DFT results

K₂CaAs₂O₇ (C2/c) by r2SCAN -> formation energy -2.1 eV per atom
Na3Mn2Cl8 (C2/c) by HSE06 -> formation energy -1.6 eV per atom
half-Heusler MnPtSn (F-43m) by r2SCAN -> formation energy -0.6 eV per atom
YHfOsIr (P4mm) by PBE -> formation energy -0.6 eV per atom
BaMgCo2O6 (P-1) by r2SCAN -> formation energy -1.9 eV per atom
Rb₃Ag₃As₂ (R-3m) by r2SCAN -> formation energy -0.4 eV per atom
europium oxysulfate (Eu₂O₂(SO₄)) (I-42m) by r2SCAN -> formation energy -2.5 eV per atom
Os2TiAl (Fm-3m) by r2SCAN -> formation energy -0.7 eV per atom
BiFe(BO₃)₂ (R-3) by r2SCAN+U -> formation energy -2.1 eV per atom
La8Fe2As9 (C2/m) by r2SCAN -> formation energy -1.5 eV per atom
Hg₃S₂Cl₂ (Cmcm) by r2SCAN -> formation energy -0.5 eV per atom
Ag3PS4 (Pmn21) by r2SCAN+rVV10 -> formation energy -0.3 eV per atom
KInCr₂F₆ (I422) by r2SCAN+U -> formation energy -2.6 eV per atom
YFeCo (P4/nmm) by PBE -> formation energy -0.1 eV per atom
chromium(II) chloride (CrCl₂) (Immm) by r2SCAN+U+rVV10 -> formation energy -1.3 eV per atom [expt.: CrCl2 (orthorhombic, Pnnm): formation enthalpy = -395.4 kJ/mol (298 K)]
DyPd2Ga (Fm-3m) by PBE -> formation energy -0.8 eV per atom
CoThF₆ (R-3) by r2SCAN+U -> formation energy -3.6 eV per atom
Mn2GeO5 (Cc) by r2SCAN+U+rVV10 -> formation energy -1.9 eV per atom
hexavanadium tridecaoxide (V₆O₁₃) (Cm) by r2SCAN -> formation energy -2.6 eV per atom [expt.: V6O13 (C2/m): formation enthalpy = -4420 kJ/mol (298 K)]
high-pressure orthorhombic iron tetraphosphide by r2SCAN -> formation energy -0.3 eV per atom
Fe₂AuF₃ (C2) by r2SCAN+U -> formation energy -1.4 eV per atom
Li₂ReO₃ (C2/c) by r2SCAN -> formation energy -1.9 eV per atom
RbFeCl₃ (C2/c) by r2SCAN+U -> formation energy -1.7 eV per atom
Li₃GaP₂ (Ibam) by PBE -> formation energy -0.6 eV per atom